the gas-phase ligand exchange HfF4 + SiH2I2 → HfF3I + SiH2FI by PBE0-D3(BJ)//ωB97X-D3(BJ) (remark: not checked against measurements) -> ΔH of reaction at 298 K -10.6 kJ mol⁻¹
protolytic elimination of HCl from SiHCl3 + CH3SH to form SiHCl2SCH3 in the gas phase by ωB97M-V//ωB97X-D3(BJ) -> ΔH of reaction at 298 K 29.6 kJ mol⁻¹, ΔrG(100 °C, 1 bar) 35.2 kJ mol⁻¹, ΔrG(200 °C, 1 bar) 37.0 kJ mol⁻¹, ΔrG(300 °C, 1 bar) 38.7 kJ mol⁻¹, ΔrG(400 °C, 1 bar) 40.4 kJ mol⁻¹
homogeneous gas reaction SiHCl3 + F → SiCl3 + HF (abstraction by F) by r2SCAN-D4//ωB97X-D3(BJ) -> ΔH of reaction at 298 K -190.4 kJ mol⁻¹
protolytic elimination of HCl from SiCl2I2 + HI to form SiClI3 in the gas phase by CCSD(T)//ωB97X-D3(BJ) -> ΔH of reaction at 298 K 12.3 kJ mol⁻¹
gas-phase ligand exchange SiH(N(CH3)2)3 + GeH4 → SiH2(N(CH3)2)2 + GeH3N(CH3)2 by r2SCAN-D4//ωB97X-D3(BJ) (remark: not checked against measurements) -> ΔH of reaction at 298 K 74.2 kJ mol⁻¹
protolytic elimination of CH4 from Ga(CH3)F2 + HF to form GaF3 in the gas phase by PW6B95-D3(BJ)//ωB97X-D3(BJ) -> ΔH of reaction at 298 K -56.2 kJ mol⁻¹
gas-phase protolysis Cu(P(CH3)3)(acac) + HCl → Cu(P(CH3)3)Cl + Hacac, Hacac: acetylacetone (enol), acac: acetylacetonate by PBE0-D3(BJ)//ωB97X-D3(BJ) (remark: the same calculation in ωB97M-V missed its lab check on transition metals' reaction enthalpies) -> ΔH of reaction at 298 K -54.1 kJ mol⁻¹
protolytic elimination of HF from Pt(CH3O)F5 + CH3OH to form Pt(CH3O)2F4 in the gas phase by PW6B95-D3(BJ)//ωB97X-D3(BJ) (remark: the same calculation in ωB97M-V missed its lab check on transition metals' reaction enthalpies; a species has a lower, rearranged form; strong spin-orbit coupling is left out) -> ΔH of reaction at 298 K -119.2 kJ mol⁻¹